DFT (LDA) predicts that Al4CuRh2 (Cmmm) has a DOS within ~0.2 eV of EF of 0.379 states/eV per atom.
PET-OMAD-S (machine-learned potential) predicts that In7NP6 (I-4m2) has a lowest q = 0 optical phonon frequency ν_opt (minus sign if imaginary) of 41.12 1/cm.